DFT results

| compound | symmetry | method | K0 [GPa] |
|---|---|---|---|
| cubic ScAu2Ga | Fm-3m, #225 | GGA-PBEsol | 124 |
| NbVC | I-42d | PET-MAD-S 1.6 (machine-learned potential) | 246 |